First-principles data

Within PBEsol+DMFT, TiRhCoGe (R3m) (+1.6% biaxial strain in the (0001) plane) is found to have a largest lasting magnetic moment of any d shell in the paramagnetic regime of 1.011 μB and a highest instantaneous on-site magnetic moment of the d electrons of 1.575 μB.